Calculated properties

formula	space group	case	theory	result
ordered Mg0.5Cd0.5S0.5Se0.5	R3m, no. 160	uniaxial strain ∥ [0001]: -1.2%	PBEsol	elastic strain energy 0.764 meV/atom; σ_uniaxial (tensile > 0) -0.740 GPa
WMoSe2Te2	P3m1	+0.8% uniaxial strain along [1-100]	rev-vdW-DF2	elastic strain energy 0.622 meV/atom; σ_uniaxial (tensile > 0) 1.131 GPa
TiMoRu6	P-6m2, no. 187	under biaxial strain of +1.6% in the (11-20) plane, other dimensions fixed	PET-MAD-S 1.6 (machine-learned potential)	elastic strain energy 11.43 meV/atom; mean in-plane stress σ∥ (positive = tensile) 7.936 GPa
barium titanium oxide (BaTiO3)	Amm2, no. 38	uniaxial strain ∥ [100]: +3%	MACE-MPA-0 (machine-learned potential)	elastic strain energy 6.000 meV/atom; σ_uniaxial (tensile > 0) 4.752 GPa